TaC [Fm3̄m, cubic], V_C–S complex
functional: r2SCAN+rVV10 on rescaled r2SCAN geometries
remark: not checked against measurements; the small cell strains the interstitial, raising its energy
log10 of the vacancy concentration per host atom required to trap 50% of the S at 100 °C: -80.2
log10 of the vacancy concentration per host atom required to trap 50% of the S at 400 °C: -44.1
log10 of the vacancy concentration per host atom required to trap 50% of the S at 800 °C: -27.4

TaSi2 [P6222], S trapped at a vacancy of Ta
functional: r2SCAN+rVV10 on rescaled r2SCAN geometries
remark: not checked against measurements
log10 of the vacancy concentration per host atom required to trap 50% of the S at 100 °C: -53.4
log10 of the vacancy concentration per host atom required to trap 50% of the S at 400 °C: -29.9
log10 of the vacancy concentration per host atom required to trap 50% of the S at 800 °C: -18.9

Al [Fm-3m], S trapped at a vacancy
functional: r²SCAN
remark: not checked against measurements
log10 of the vacancy concentration per host atom required to trap 50% of the S at 100 °C: -29.8
log10 of the vacancy concentration per host atom required to trap 50% of the S at 400 °C: -17.2
log10 of the vacancy concentration per host atom required to trap 50% of the S at 800 °C: -11.4

Ta [P4₂/mnm, tetragonal], S at a vacancy trap site, most stable of the nonequivalent Ta vacancy sites
functional: RPBE on rescaled r2SCAN geometries
remark: not checked against measurements; includes the vacancy's move to another kind of site
log10 of the vacancy concentration per host atom required to trap 50% of the S at 100 °C: -41.1
log10 of the vacancy concentration per host atom required to trap 50% of the S at 400 °C: -23.0
log10 of the vacancy concentration per host atom required to trap 50% of the S at 800 °C: -14.6

VSi₂ [P6₂22, hexagonal], sulfur trapped by the vanadium vacancy
functional: PBEsol on rescaled r2SCAN geometries
remark: not checked against measurements
log10 of the vacancy concentration per host atom required to trap 50% of the S at 100 °C: -52.9
log10 of the vacancy concentration per host atom required to trap 50% of the S at 400 °C: -29.9
log10 of the vacancy concentration per host atom required to trap 50% of the S at 800 °C: -19.2

TiSi₂ [Cmcm, orthorhombic], V_Ti–S complex
functional: r2SCAN+rVV10 on rescaled r2SCAN geometries
remark: not checked against measurements
log10 of the vacancy concentration per host atom required to trap 50% of the S at 100 °C: -42.8
log10 of the vacancy concentration per host atom required to trap 50% of the S at 400 °C: -23.9
log10 of the vacancy concentration per host atom required to trap 50% of the S at 800 °C: -15.1

Ti₂N [P4₂/mnm, tetragonal], V_Ti–S complex
functional: r²SCAN
remark: not checked against measurements; the lowest interstitial has a host atom off its site, which may take a high barrier to reach; in the undisturbed crystal it would dissolve less, bind to vacancies more strongly and perhaps move faster
log10 of the vacancy concentration per host atom required to trap 50% of the S at 100 °C: -18.8
log10 of the vacancy concentration per host atom required to trap 50% of the S at 400 °C: -10.5
log10 of the vacancy concentration per host atom required to trap 50% of the S at 800 °C: -6.7